DFT results

formula; symmetry; functional; result
Fe14CoGa; Cmmm; DFT (r2SCAN); "Fe 3d orbital occupancy per atom 6.8; centroid of the occupied Fe 3d PDOS (EF = 0) -2.42 eV; Co 3d orbital occupancy per atom 7.7; centroid of the occupied Co 3d PDOS (EF = 0) -2.72 eV; Ga 4s orbital occupancy per atom 1.3; centroid of the occupied Ga 4s PDOS (EF = 0) -7.78 eV"
Ta14W; P42/mnm; DFT (r2SCAN); "Ta 5d orbital occupancy per atom 4.0; centroid of the occupied Ta 5d PDOS (EF = 0) -1.88 eV; W 5d orbital occupancy per atom 5.0; centroid of the occupied W 5d PDOS (EF = 0) -2.26 eV"
BiGeTe3; P-31m; r2SCAN+rVV10; "Bi 6s orbital occupancy per atom 2.0; DOS-weighted average of E − E_VBM over occupied Bi 6s states -10.93 eV; Bi 6p orbital occupancy per atom 2.6; Ge 4s orbital occupancy per atom 1.4; DOS-weighted average of E − E_VBM over occupied Ge 4s states -9.65 eV; Ge 4p orbital occupancy per atom 2.5"
Na3In3GeI8; R-3m; r2SCAN+rVV10; "I 5p orbital occupancy per atom 5.4; DOS-weighted average of E − E_VBM over occupied I 5p states -2.35 eV"
K2Se5; P212121; r2SCAN+rVV10; "K 3p orbital occupancy per atom 6.0; DOS-weighted average of E − E_VBM over occupied K 3p states -13.61 eV; Se 4p orbital occupancy per atom 4.4; DOS-weighted average of E − E_VBM over occupied Se 4p states -2.67 eV"
C14H6AgN7O3; Cm; r2SCAN+rVV10; "N 2p orbital occupancy per atom 3.2; DOS-weighted average of E − E_VBM over occupied N 2p states -4.55 eV; H 1s orbital occupancy per atom 0.6; DOS-weighted average of E − E_VBM over occupied H 1s states -6.67 eV"
MnSiF6·6H2O; P-3; r2SCAN+U+rVV10; "O 2p orbital occupancy per atom 5.1; DOS-weighted average of E − E_VBM over occupied O 2p states -5.02 eV; F 2p orbital occupancy per atom 5.6; DOS-weighted average of E − E_VBM over occupied F 2p states -5.21 eV"
AgBi3O6; Cmc21; DFT (r2SCAN); "O 2p orbital occupancy per atom 5.0; centroid of the occupied O 2p PDOS (EF = 0) -3.19 eV"
SrPbU2O8; R-3m; DFT (r2SCAN); "Pb 6s orbital occupancy per atom 1.9; DOS-weighted average of E − E_VBM over occupied Pb 6s states -4.91 eV; Pb 6p orbital occupancy per atom 0.8; DOS-weighted average of E − E_VBM over occupied Pb 6p states -3.52 eV; U 6d orbital occupancy per atom 1.6; DOS-weighted average of E − E_VBM over occupied U 6d states -3.57 eV"
BaSn2F11; Cmmm; DFT (r2SCAN); "Ba 5p orbital occupancy per atom 5.9; DOS-weighted average of E − E_VBM over occupied Ba 5p states -8.00 eV; Sn 5s orbital occupancy per atom 0.5; DOS-weighted average of E − E_VBM over occupied Sn 5s states -5.45 eV; Sn 5p orbital occupancy per atom 0.6; DOS-weighted average of E − E_VBM over occupied Sn 5p states -2.97 eV"
YNi4Ag; F-43m; DFT (r2SCAN); "Y 4d orbital occupancy per atom 2.5; centroid of the occupied Y 4d PDOS (EF = 0) -2.58 eV; Ni 3d orbital occupancy per atom 8.9; centroid of the occupied Ni 3d PDOS (EF = 0) -1.70 eV; Ag 4d orbital occupancy per atom 9.8; centroid of the occupied Ag 4d PDOS (EF = 0) -4.96 eV"
Zr5Mn4Ir; P4/mmm; DFT (r2SCAN); "Zr 4d orbital occupancy per atom 3.3; centroid of the occupied Zr 4d PDOS (EF = 0) -1.76 eV; Mn 3d orbital occupancy per atom 5.6; centroid of the occupied Mn 3d PDOS (EF = 0) -2.41 eV; Ir 5d orbital occupancy per atom 8.0; centroid of the occupied Ir 5d PDOS (EF = 0) -3.44 eV"
TlMoO2(PO4); Fddd; DFT (r2SCAN); "P 3p orbital occupancy per atom 1.0; DOS-weighted average of E − E_VBM over occupied P 3p states -5.20 eV; O 2p orbital occupancy per atom 4.8; DOS-weighted average of E − E_VBM over occupied O 2p states -2.68 eV"
C9H14N3O10S3Sm; P-1; r2SCAN+rVV10; "N 2p orbital occupancy per atom 3.6; DOS-weighted average of E − E_VBM over occupied N 2p states -3.55 eV; H 1s orbital occupancy per atom 0.5; DOS-weighted average of E − E_VBM over occupied H 1s states -6.03 eV; Sm 5d orbital occupancy per atom 1.1; DOS-weighted average of E − E_VBM over occupied Sm 5d states -4.13 eV"
Y4CoRu; C2/c; DFT (r2SCAN); "Y 4d orbital occupancy per atom 2.0; centroid of the occupied Y 4d PDOS (EF = 0) -1.69 eV; Co 3d orbital occupancy per atom 7.9; centroid of the occupied Co 3d PDOS (EF = 0) -1.66 eV; Ru 4d orbital occupancy per atom 7.6; centroid of the occupied Ru 4d PDOS (EF = 0) -1.91 eV"
C3H3KN10O2; P-1; r2SCAN+rVV10; "K 3p orbital occupancy per atom 6.0; DOS-weighted average of E − E_VBM over occupied K 3p states -11.77 eV; C 2p orbital occupancy per atom 2.0; DOS-weighted average of E − E_VBM over occupied C 2p states -6.10 eV; O 2p orbital occupancy per atom 4.8; DOS-weighted average of E − E_VBM over occupied O 2p states -3.48 eV"
YCoIr2Ga4; R-3m; DFT (r2SCAN); "Ga 4s orbital occupancy per atom 1.1; centroid of the occupied Ga 4s PDOS (EF = 0) -7.43 eV; Ga 4p orbital occupancy per atom 2.2; centroid of the occupied Ga 4p PDOS (EF = 0) -4.08 eV"
Ti9Ni2Ru18B8; P4/mbm; DFT (r2SCAN); "B 2p orbital occupancy per atom 2.5; centroid of the occupied B 2p PDOS (EF = 0) -4.35 eV"
Pr2Ni2Cd; P4/mbm; DFT (r2SCAN); "Pr 5d orbital occupancy per atom 2.5; centroid of the occupied Pr 5d PDOS (EF = 0) -1.99 eV; Ni 3d orbital occupancy per atom 8.9; centroid of the occupied Ni 3d PDOS (EF = 0) -1.65 eV; Cd 4d orbital occupancy per atom 9.9; centroid of the occupied Cd 4d PDOS (EF = 0) -8.89 eV"
Cs3Rb2KI6; C2/m; r2SCAN+rVV10; "I 5p orbital occupancy per atom 5.8; DOS-weighted average of E − E_VBM over occupied I 5p states -0.41 eV"
YFe3Ge2; C2/m; DFT (r2SCAN); "Y 4d orbital occupancy per atom 2.2; centroid of the occupied Y 4d PDOS (EF = 0) -2.49 eV; Fe 3d orbital occupancy per atom 6.8; centroid of the occupied Fe 3d PDOS (EF = 0) -2.68 eV; Ge 4s orbital occupancy per atom 1.4; centroid of the occupied Ge 4s PDOS (EF = 0) -9.43 eV"
VCo4Zn3; I4/mmm; DFT (r2SCAN); "V 3d orbital occupancy per atom 4.0; centroid of the occupied V 3d PDOS (EF = 0) -2.23 eV; Co 3d orbital occupancy per atom 8.0; centroid of the occupied Co 3d PDOS (EF = 0) -2.02 eV; Zn 3d orbital occupancy per atom 9.9; centroid of the occupied Zn 3d PDOS (EF = 0) -7.23 eV"
C7H12N2O3; P-1; r2SCAN+rVV10; "N 2p orbital occupancy per atom 3.1; DOS-weighted average of E − E_VBM over occupied N 2p states -6.26 eV"
LaNi3Ir2; Cmmm; DFT (r2SCAN); "La 5d orbital occupancy per atom 2.3; centroid of the occupied La 5d PDOS (EF = 0) -3.01 eV; La 4f orbital occupancy per atom 0.2; centroid of the occupied La 4f PDOS (EF = 0) -1.87 eV; Ni 3d orbital occupancy per atom 8.8; centroid of the occupied Ni 3d PDOS (EF = 0) -1.87 eV"
Ti2V4Al3N3; C2/c; DFT (r2SCAN); "N 2p orbital occupancy per atom 4.1; centroid of the occupied N 2p PDOS (EF = 0) -6.11 eV"
Rb3K2NaI6; C2/m; r2SCAN+rVV10; "Rb 4p orbital occupancy per atom 6.0; DOS-weighted average of E − E_VBM over occupied Rb 4p states -9.47 eV; K 3p orbital occupancy per atom 6.0; DOS-weighted average of E − E_VBM over occupied K 3p states -12.23 eV; I 5p orbital occupancy per atom 5.7; DOS-weighted average of E − E_VBM over occupied I 5p states -0.57 eV"
ScSnMoO6; P42nm; r2SCAN+U; "Sc 3d orbital occupancy per atom 1.1; DOS-weighted average of E − E_VBM over occupied Sc 3d states -3.41 eV; Sn 5s orbital occupancy per atom 0.6; DOS-weighted average of E − E_VBM over occupied Sn 5s states -6.97 eV; Sn 5p orbital occupancy per atom 0.8; DOS-weighted average of E − E_VBM over occupied Sn 5p states -4.69 eV"
C13H14AgF3N2O5S; P-1; r2SCAN+rVV10; "Ag 4d orbital occupancy per atom 9.8; DOS-weighted average of E − E_VBM over occupied Ag 4d states -2.13 eV; C 2p orbital occupancy per atom 2.7; DOS-weighted average of E − E_VBM over occupied C 2p states -5.70 eV; O 2p orbital occupancy per atom 4.6; DOS-weighted average of E − E_VBM over occupied O 2p states -4.15 eV"
YFe2Co2B; Cmm2; DFT (r2SCAN); "B 2p orbital occupancy per atom 2.8; centroid of the occupied B 2p PDOS (EF = 0) -3.84 eV"
C8H14N4O4; P-1; r2SCAN+rVV10; "N 2p orbital occupancy per atom 3.7; DOS-weighted average of E − E_VBM over occupied N 2p states -5.70 eV"
Sr3In3Ga8; Immm; DFT (r2SCAN); "Ga 4p orbital occupancy per atom 2.3; centroid of the occupied Ga 4p PDOS (EF = 0) -3.16 eV"
RbFeTaSe3; P21/m; DFT (r2SCAN); "Rb 4p orbital occupancy per atom 6.0; DOS-weighted average of E − E_VBM over occupied Rb 4p states -12.24 eV; Fe 3d orbital occupancy per atom 6.7; DOS-weighted average of E − E_VBM over occupied Fe 3d states -2.77 eV; Ta 5d orbital occupancy per atom 3.9; DOS-weighted average of E − E_VBM over occupied Ta 5d states -3.35 eV"